| crystal | symmetry | system | functional | result |
|---|---|---|---|---|
| Sc5Ru intermetallic | C2/m, no. 12 | - | r2SCAN+rVV10 | average volume per atom 22.0 Å3/atom |
| Bi(N3)3 | P-1 | (010) surface, against: Si | DD-RSH-CAM, as a correction to r2SCAN+rVV10 | E_vac − E_VBM (DD-RSH-CAM) 7.79 eV; electron affinity (EA) from the DD-RSH-CAM hybrid functional 4.04 eV |
| zinc tantalum vanadium oxide (Zn24TaV15O64) | Cm, no. 8 | - | r²SCAN | heat of formation -2.16 eV atom⁻¹ |
| SrPd6Ga4 intermetallic | P-6m2, no. 187 | neutral Ga-site vacancy | r²SCAN | total magnetic moment difference (cell with one vacancy minus perfect cell) 0.00 μ_B |
| BaTi5O11 | P21/c | interstitial Na | the study of a defect (r2SCAN, against HSE06's band edges, with one trapped carrier's self-interaction removed) | formation energy of the defect with the Fermi level at mid-gap, under growth conditions that favour it -1.11 eV; interstitial E_f at E_F = E_g/2 (elemental chemical potential) -2.55 eV |
| TiAg3 intermetallic | P4/nmm, no. 129 | - | PBEsol | density 9.27 g cm⁻³; E_hull (compound itself excluded from the hull) 1 meV/atom; DOS at the Fermi level 0.34 per eV per atom |
| tantalum nitride (Ta2N) | P-3m1, no. 164 | - | r²SCAN | net spin moment 0.00 μB per atom |
| Ag8PdGa7O16 | C2/m | (001) surface | r²SCAN | surface energy per unit area 1.38 J m-2 |